{"compound": "stannite Cu2CdSnS4", "space_group": "I-42m", "system": "Bi substituting for Cu, 1 in 8", "method": "hybrid DFT (HSE06)", "calculated widest gap near the Fermi level [eV]": 0.828, "calculated gap between filled and empty levels [eV]": 0.828, "lab value": "undoped Cu2CdSnS4 (tetragonal, I-42m): band gap = 1.4 eV"}
{"compound": "V₂W", "system": "(10-10)-cut slab, approximately 11 Å thick, {211} in cubic notation, with niobium replacing the outermost vanadium", "method": "hybrid DFT (HSE06)", "density of states within about 0.2 eV of the Fermi level [states/eV per atom]": 0.806}
{"compound": "MgCd₃TeSe₃", "space_group": "R3m", "method": "DFT (r2SCAN)", "formation energy [eV/atom]": -0.86}
{"compound": "Y₂Sc₅N₇", "space_group": "C2/m", "method": "HISS+SOC", "calculated band gap [eV]": 1.52}
{"compound": "MnAsSe₂S₂", "space_group": "P-1", "method": "rev-vdW-DF2", "formation energy [eV/atom]": -0.34}
{"compound": "NbW₂B₆", "space_group": "R-3m", "method": "PET-OMAD-S (machine-learned potential)", "bulk modulus [GPa]": 284}
{"compound": "VMoO₅ (vanadyl molybdate)", "space_group": "Cm", "system": "(010) face, t_film = 5.6 Å", "method": "BLYP", "work function [eV]": 5.14}
{"compound": "In₂Ga₂N₃As", "space_group": "Cm", "system": "neutral arsenic-on-gallium antisite defect (site 1 of 2), cell size N_atoms = 32", "method": "DFT (r2SCAN)", "density of states within about 0.4 eV of the Fermi level [states/eV per atom]": 0.113}
{"compound": "Ba₃SrZn₈Al₂Sn₆", "space_group": "Fmm2", "method": "PET-MAD-S 1.6 (machine-learned potential)", "transverse speed of sound in a polycrystal [km/s]": 2.089, "elastic Debye temperature [K]": 239.2}
{"compound": "ScTaO₄ (scandium tantalate)", "space_group": "Pmn2₁", "method": "DFT (PBEsol)", "calculated smallest direct gap [eV]": 4.181}
{"compound": "Pt₅NiCu₆", "space_group": "Immm", "system": "neutral platinum vacancy defect (site 3 of 3), cell size N_atoms = 36", "method": "DFT (LDA)", "density of states within about 0.4 eV of the Fermi level [states/eV per atom]": 1.192}
{"compound": "Ta₃Nb₅P₈", "space_group": "Cm", "system": "bismuth on the phosphorus site (site 4 of 8), substituted fraction x = 1/16", "method": "hybrid DFT (HSE06)", "density of states within about 0.4 eV of the Fermi level [states/eV per atom]": 0.149}